Calculated properties

* GaCrSe3 (space group C2/m): GGA-PBE formation energy -0.50 eV per atom